{"formula": "hexagonal CaLaAu", "sg": "P-62m, #189", "xc": "r2SCAN meta-GGA", "Ca 3d PDOS at E_F (states/eV/Ca atom)": 0.59, "La 5d PDOS at E_F (states/eV/La atom)": 1.52, "La 4f PDOS at E_F (states/eV/La atom)": 0.12, "Au 5d PDOS at E_F (states/eV/Au atom)": 0.077}
{"formula": "trigonal AgPuF6", "sg": "P-31c, #163", "xc": "r2SCAN+U", "cell volume per atom [Å³/atom]": 18.3}
{"formula": "monoclinic Pt3Au5", "sg": "P2/m, #10", "xc": "r2SCAN meta-GGA", "⟨ε_2^inter⟩ (800–2500 nm)": 32}
{"formula": "AgP2", "sg": "P21/c", "xc": "r2SCAN meta-GGA", "electron effective mass in a direction tilted 4 degrees from the perpendicular to the ab plane [m0]": 0.44, "m_e* along b [m0]": 0.44, "electron mass 4° off the a-axis [m0]": 0.49}
{"formula": "orthorhombic PtI4", "sg": "Pbca, #61", "measured": "PtI4 (phase not stated): cohesive energy = 2.22 eV per atom (heats of formation), density = 6.06 g/cm³ (298 K), formation enthalpy = -18 kcal/mol (298 K)", "xc": "r2SCAN+rVV10", "energy above the ground-state hull [meV/atom]": 0.0, "cohesive energy E_c [eV/atom]": 2.55, "density [g cm⁻³]": 6.69, "formation energy with SOC [eV/atom]": -0.149}
{"formula": "Hf3GeCN", "sg": "P-3m1", "xc": "r2SCAN meta-GGA", "absorptive part of the interband relative permittivity at 3 eV": 11, "absorptive part of the interband relative permittivity at 5 eV": 6.8}
{"formula": "C42H18F8O4", "sg": "P-1", "xc": "r2SCAN+rVV10", "calculated electronic band gap [eV]": 1.12}
{"formula": "cubic AlTa4S8", "sg": "F-43m, #216", "xc": "r2SCAN meta-GGA", "aluminum electric field gradient (V_zz) [×10²¹ V/m²]": 0.00, "tantalum electric field gradient (V_zz) [×10²¹ V/m²]": 5.73, "asymmetry parameter of the electric field gradient at Ta": 0.00, "Ta quadrupolar coupling constant C_Q (absolute value) [MHz]": 439, "highest NQR transition frequency for Ta [MHz]": 94.0}
{"formula": "monoclinic Ba2Ga2Ge", "sg": "C2/m, #12", "xc": "r2SCAN meta-GGA", "Ba 5d PDOS at E_F (states/eV/Ba atom)": 0.49, "Ga 4s PDOS at E_F (states/eV/Ga atom)": 0.024, "Ga 4p PDOS at E_F (states/eV/Ga atom)": 0.41, "Ge 4s PDOS at E_F (states/eV/Ge atom)": 0.017, "Ge 4p PDOS at E_F (states/eV/Ge atom)": 0.15}
{"formula": "cubic ScZrFeIr", "sg": "F-43m, #216", "xc": "r2SCAN meta-GGA", "reflectance at 450 nm [%]": 48, "reflectance at 550 nm [%]": 50, "reflectance at 633 nm [%]": 51, "reflectance at 650 nm [%]": 51}
{"formula": "Ti3Fe3Ge2Si", "sg": "P-62m", "xc": "HSE06 hybrid DFT", "calculated electronic band gap [eV]": 0.00}
{"formula": "K3ErTm2Se6", "sg": "C2/m", "xc": "r2SCAN+rVV10", "remark": "4f levels left out", "energy above the ground-state hull [meV/atom]": 0.0, "density [g cm⁻³]": 5.48}
{"formula": "hexagonal KCrAlH6", "sg": "P-6m2, #187", "xc": "HSE06 hybrid DFT", "calculated smallest direct gap [eV]": 1.26}
{"formula": "AuCr2S4", "sg": "Fd-3m", "xc": "r2SCAN meta-GGA", "absorptive part of the interband relative permittivity at 3 eV": 8.4, "absorptive part of the interband relative permittivity at 5 eV": 4.8}
{"formula": "hexagonal Li2Ba2SbP", "sg": "P-6m2, #187", "xc": "r2SCAN+rVV10", "barium electric field gradient (V_zz) [×10²¹ V/m²]": -2.44, "asymmetry parameter of the electric field gradient at Ba": 0.00, "Ba quadrupolar coupling constant C_Q (absolute value) [MHz]": 13.9, "highest NQR transition frequency for Ba [MHz]": 6.96, "antimony electric field gradient (V_zz) [×10²¹ V/m²]": 5.33, "asymmetry parameter of the electric field gradient at Sb": 0.00}
{"formula": "triclinic C18H30N12NiO8S6", "sg": "P-1, #2", "xc": "r2SCAN+rVV10", "distance between the nearest carbon and sulfur atoms [Å]": 1.70, "distance between the nearest nickel and nitrogen atoms [Å]": 1.89}
{"formula": "monoclinic KFeNbSe3", "sg": "P2_1/m, #11", "xc": "r2SCAN meta-GGA", "cell volume per atom [Å³/atom]": 23.5}
{"formula": "Ba3Zr2O7", "sg": "I4/mmm", "xc": "r2SCAN meta-GGA", "average Ba Bader charge [e]": 1.56, "average Zr Bader charge [e]": 2.63, "average O Bader charge [e]": -1.42}
{"formula": "YPdPtAu", "sg": "Pmmm", "xc": "r2SCAN meta-GGA", "shear modulus G [GPa]": 53.4, "Young's modulus (Y) [GPa]": 143, "Poisson's ratio (μ)": 0.34, "density [g cm⁻³]": 13.7, "bulk modulus under hydrostatic loading [GPa]": 151, "universal anisotropy index A^U": 0.19}
{"formula": "Ca3CoIrO6", "sg": "C2/c", "xc": "r2SCAN+U", "cobalt 3d occupation number per atom": 7.2, "centroid of the occupied Co 3d PDOS (E_VBM = 0) [eV]": -3.90, "iridium 5d occupation number per atom": 6.7, "centroid of the occupied Ir 5d PDOS (E_VBM = 0) [eV]": -3.68, "oxygen 2p occupation number per atom": 5.2, "centroid of the occupied O 2p PDOS (E_VBM = 0) [eV]": -3.74}
{"formula": "hexagonal Ca2Pd7Al12", "sg": "P-6, #174", "xc": "r2SCAN meta-GGA", "palladium 4d occupation number per atom": 9.3, "occupied Pd 4d band center relative to the Fermi level [eV]": -4.06, "aluminum 3p occupation number per atom": 2.3, "occupied Al 3p band center relative to the Fermi level [eV]": -3.52}
{"formula": "RbK2MgCl5", "sg": "Immm", "xc": "r2SCAN+rVV10 shifted to the HSE06 gap", "direct-transition absorption onset at α = 1 × 10⁴ cm⁻¹ [eV]": 6.34, "calculated onset energy in excess of the band gap E_g [eV]": 0.23, "direct-transition absorption onset at α = 10 × 10⁴ cm⁻¹ [eV]": 7.23, "direct-transition absorption coefficient α(589 nm) [per μm]": 0.00, "maximum theoretical PV efficiency for a 0.5-micrometer-thick absorber (direct absorption only) [%]": 0.0}
{"formula": "orthorhombic In2Pa2S5", "sg": "Cmce, #64", "xc": "r2SCAN+rVV10", "indium 5s occupation number per atom": 1.8, "occupied In 5s band center relative to the Fermi level [eV]": -3.86, "indium 5p occupation number per atom": 0.9, "protactinium 6d occupation number per atom": 2.5, "protactinium 5f occupation number per atom": 1.7, "occupied Pa 5f band center relative to the Fermi level [eV]": -1.90}
{"formula": "monoclinic Y6Bi3TeSe2", "sg": "C2/m, #12", "xc": "r2SCAN+rVV10", "bulk modulus B [GPa]": 68}
{"formula": "Ba5Ru2O9(O2)", "sg": "C2/c", "xc": "r2SCAN meta-GGA", "average Ba Bader charge [e]": 1.60, "average Ru Bader charge [e]": 2.02, "average O Bader charge [e]": -1.09}
{"formula": "Ca2NI", "sg": "P63/mmc", "xc": "r2SCAN meta-GGA", "electron density-of-states effective mass [m0]": 1.7, "effective density of states in the conduction band at 300 K [per cm³]": 5.5e+19, "energy distance from the lowest conduction band to the next [eV]": 0.16, "m_h [m0]": 3.6, "hole DOS effective mass [m0]": 6.9, "effective DOS N_v (T = 300 K) [per cm³]": 4.5e+20}
{"formula": "tetragonal Fe6CoRh", "sg": "P4/mmm, #123", "xc": "r2SCAN meta-GGA", "absorptive part of the interband relative permittivity at 3 eV": 15, "absorptive part of the interband relative permittivity at 5 eV": 6.2}
{"formula": "C10H6O2S2", "sg": "P21/c", "xc": "r2SCAN+rVV10", "oxygen electric field gradient (V_zz) [×10²¹ V/m²]": -16.7, "asymmetry parameter of the electric field gradient at O": 0.18, "O quadrupolar coupling constant C_Q (absolute value) [MHz]": 10.3, "highest NQR transition frequency for O [MHz]": 3.08, "sulfur electric field gradient (V_zz) [×10²¹ V/m²]": 15.8, "asymmetry parameter of the electric field gradient at S": 0.34}
{"formula": "La6IrS5", "sg": "C2/m", "xc": "r2SCAN+rVV10", "elastic constant C44 [GPa]": 42.8, "elastic constant C55 [GPa]": 46.1, "elastic constant C66 [GPa]": 34.4, "elastic constant C15 [GPa]": -9.5, "elastic constant C25 [GPa]": 12.1, "elastic constant C35 [GPa]": 1.0}
{"formula": "orthorhombic K2MoS4", "sg": "Pnma, #62", "xc": "r2SCAN+rVV10 shifted to the HSE06 gap", "n (E ∥ a, λ = 589 nm)": 2.68, "index of refraction for b-polarized light (589 nm)": 2.90, "n (E ∥ c, λ = 589 nm)": 2.82}
{"formula": "Li4Tm3YSe8", "sg": "R-3m", "xc": "r2SCAN meta-GGA", "splitting of the top two valence bands [eV]": 0.00}
{"formula": "orthorhombic Sc11Pt4Al9", "sg": "Cmmm, #65", "xc": "r2SCAN meta-GGA", "plasma energy ħω_p [eV]": 2.92, "root mean square (RMS) electron velocity on the Fermi surface [×10⁵ m/s]": 3.82, "product of electrical resistivity ρ and carrier mean free path λ [×10⁻¹⁶ Ω m²]": 24.9, "minimum plasma frequency [eV]": 1.65, "largest principal plasma frequency [eV]": 4.33, "ρλ along the most favorable axis [×10⁻¹⁶ Ω m²]": 13.0}